DFT results

TiO (titanium monoxide) (space group #187); r2SCAN+U; mean Bader charge (Ti): 1.38 e; mean Bader charge (O): -1.38 e
Zn5Cu6Ni (space group #71); DFT-r2SCAN; mean Bader charge (Ni): -0.18 e; mean Bader charge (Cu): -0.12 e; mean Bader charge (Zn): 0.18 e
Mo4Y4O11 (space group #55); r2SCAN+U; mean Bader charge (Y): 2.24 e; mean Bader charge (Mo): 1.45 e; mean Bader charge (O): -1.34 e
ZnCuIrTi (space group #216); DFT-r2SCAN; mean Bader charge (Ti): 1.51 e; mean Bader charge (Ir): -1.58 e; mean Bader charge (Cu): -0.22 e; mean Bader charge (Zn): 0.29 e
In2Zn15Ca2 (space group #166); DFT-r2SCAN; mean Bader charge (Ca): 1.35 e; mean Bader charge (Zn): -0.17 e; mean Bader charge (In): -0.11 e
RuMg2YbH8 (space group #164); DFT-r2SCAN; mean Bader charge (Yb): 1.56 e; mean Bader charge (Mg): 1.67 e; mean Bader charge (Ru): -0.36 e; mean Bader charge (H): -0.57 e
CoLiK2Cl6 (space group #164); r2SCAN+U+rVV10; mean Bader charge (K): 0.88 e; mean Bader charge (Li): 0.90 e; mean Bader charge (Co): 1.19 e; mean Bader charge (Cl): -0.64 e
Ga2RhHf6 (space group #189); DFT-r2SCAN; mean Bader charge (Hf): 0.92 e; mean Bader charge (Rh): -2.35 e; mean Bader charge (Ga): -1.59 e